First-principles data

orthorhombic Fe₂CoRh₆ in Fmmm was studied in r2SCAN, where its mean Bader charge (Fe) equals 0.66 e, its mean Bader charge (Co) equals 0.30 e and its mean Bader charge (Rh) equals -0.27 e.
cubic Cs₄Ag₃CaF₁₂ in Im3̄m was studied in r2SCAN, where its mean Bader charge (Cs) equals 0.92 e, its mean Bader charge (Ag) equals 1.23 e, its mean Bader charge (Ca) equals 1.66 e and its mean Bader charge (F) equals -0.75 e.
monoclinic SnSbSe₄ in P2/m was studied in r2SCAN+rVV10, where its mean Bader charge (Sn) equals 1.35 e, its mean Bader charge (Sb) equals 1.11 e and its mean Bader charge (Se) equals -0.62 e.
Within r2SCAN+rVV10, Cs3TlU2Te6 in C2/m is found to have a mean Bader charge (Cs) of 0.76 e, a mean Bader charge (Tl) of 0.42 e, a mean Bader charge (U) of 1.77 e and a mean Bader charge (Te) of -1.04 e.
trigonal Ca₂PtGa₆ in P3̄m1 was studied in r2SCAN, where its mean Bader charge (Ca) equals 1.36 e, its mean Bader charge (Pt) equals -1.44 e and its mean Bader charge (Ga) equals -0.21 e.
KAlVF6 in Imma was studied in r2SCAN+U, where its mean Bader charge (K) equals 0.94 e, its mean Bader charge (Al) equals 2.64 e, its mean Bader charge (V) equals 1.63 e and its mean Bader charge (F) equals -0.87 e.
Within r2SCAN, tetragonal RhIr₂Zn₅ in I4/mmm is found to have a mean Bader charge (Rh) of -0.51 e, a mean Bader charge (Ir) of -0.84 e and a mean Bader charge (Zn) of 0.44 e.
orthorhombic MnCuSb₂ in Amm2 was studied in r2SCAN, where its mean Bader charge (Mn) equals 0.62 e, its mean Bader charge (Cu) equals -0.14 e and its mean Bader charge (Sb) equals -0.24 e.
Within r2SCAN, monoclinic Sc₈Cu₂In in C2/m is found to have a mean Bader charge (Sc) of 1.02 e, a mean Bader charge (Cu) of -2.75 e and a mean Bader charge (In) of -2.49 e.
orthorhombic Ti₆CoNi₂ in Amm2 was studied in r2SCAN, where its mean Bader charge (Ti) equals 1.12 e, its mean Bader charge (Co) equals -2.56 e and its mean Bader charge (Ni) equals -2.08 e.
Within r2SCAN, monoclinic KLu(CO₃)₂ in C2/c is found to have a mean Bader charge (K) of 0.89 e, a mean Bader charge (Lu) of 2.33 e, a mean Bader charge (C) of 2.37 e and a mean Bader charge (O) of -1.33 e.
orthorhombic Sc₄Mg₂Zr in Cmmm was studied in r2SCAN, where its mean Bader charge (Sc) equals 0.50 e, its mean Bader charge (Mg) equals -0.36 e and its mean Bader charge (Zr) equals -1.27 e.
rhombohedral GaCrTi₃Se₈ in R3m was studied in r2SCAN, where its mean Bader charge (Ga) equals 1.09 e, its mean Bader charge (Cr) equals 1.26 e, its mean Bader charge (Ti) equals 1.64 e and its mean Bader charge (Se) equals -0.91 e.
Within r2SCAN+rVV10, monoclinic AuSbTe in C2/c is found to have a mean Bader charge (Au) of -0.43 e, a mean Bader charge (Sb) of 0.52 e and a mean Bader charge (Te) of -0.08 e.
monoclinic Sr₈RhPdAu₂ in P2/m was studied in r2SCAN, where its mean Bader charge (Sr) equals 1.14 e, its mean Bader charge (Rh) equals -2.68 e, its mean Bader charge (Pd) equals -2.25 e and its mean Bader charge (Au) equals -2.10 e.
Within r2SCAN, hexagonal Zr₁₀Ga₃Bi₃ in P6̄2m is found to have a mean Bader charge (Zr) of 1.00 e, a mean Bader charge (Ga) of -1.66 e and a mean Bader charge (Bi) of -1.66 e.
Within r2SCAN+rVV10, C15H20BrNO3 in P21 is found to have a mean Bader charge (C) of 0.14 e, a mean Bader charge (H) of 0.09 e, a mean Bader charge (O) of -1.05 e, a mean Bader charge (N) of -0.78 e and a mean Bader charge (Br) of -0.09 e.
C26H20B2Br2N4O4 in P-1 was studied in r2SCAN+rVV10, where its mean Bader charge (C) equals 0.11 e, its mean Bader charge (H) equals 0.19 e, its mean Bader charge (B) equals 2.31 e, its mean Bader charge (O) equals -1.45 e, its mean Bader charge (N) equals -1.28 e and its mean Bader charge (Br) equals -0.13 e.
Within r2SCAN, orthorhombic BaSnSi₂O₆ in Cmcm is found to have a mean Bader charge (Ba) of 1.66 e, a mean Bader charge (Sn) of 1.43 e, a mean Bader charge (Si) of 3.33 e and a mean Bader charge (O) of -1.63 e.
Within r2SCAN, orthorhombic Y₅RuGe₂ in Pnma is found to have a mean Bader charge (Y) of 1.44 e, a mean Bader charge (Ru) of -2.74 e and a mean Bader charge (Ge) of -2.23 e.
Within r2SCAN, tetragonal LaScB₁₂ in P4/mmm is found to have a mean Bader charge (La) of 1.78 e, a mean Bader charge (Sc) of 1.74 e and a mean Bader charge (B) of -0.29 e.
triclinic Na₂HgPdCl₆ in P1 was studied in r2SCAN+rVV10, where its mean Bader charge (Na) equals 0.89 e, its mean Bader charge (Hg) equals 0.89 e, its mean Bader charge (Pd) equals 0.71 e and its mean Bader charge (Cl) equals -0.56 e.
Within r2SCAN+rVV10, monoclinic C₂H₁₂MoN₆O₄ in P2₁/m is found to have a mean Bader charge (Mo) of 2.68 e, a mean Bader charge (C) of 1.84 e, a mean Bader charge (O) of -1.08 e, a mean Bader charge (N) of -1.33 e and a mean Bader charge (H) of 0.50 e.
Within r2SCAN+rVV10, trigonal NaAgReCl₆ in P3̄1c is found to have a mean Bader charge (Na) of 0.88 e, a mean Bader charge (Ag) of 0.68 e, a mean Bader charge (Re) of 1.82 e and a mean Bader charge (Cl) of -0.56 e.